First-principles data

When the reaction Ru(acac)2(CO)₂* → Ru(acac)(CO)₂* + acac* on Ru(0001) precovered with 5.0 CH₃ per nm² (1.59 nm² cell, acac: acetylacetonate) is calculated with rev-vdW-DF2, the stretched Ru-O bond length in the TS geometry (bond breaking) is 2.82 Å, the modulus of the imaginary harmonic frequency of the transition structure on a rigid slab is 82 1/cm, the net Bader charge on the adsorbate in the activated complex is -1.37 e and the ZPE correction to the forward barrier is -0.05 eV.